With PW91, we obtain for Sn3Si5 (P3m1) (remark: doubtful: it includes the strain energy of another functional's geometry) an E_form of 0.17 eV/atom.
With optB88-vdW, we obtain for Sn3GeO8 (Cm) (remark: doubtful: it includes the strain energy of another functional's geometry) an E_form of -1.69 eV/atom.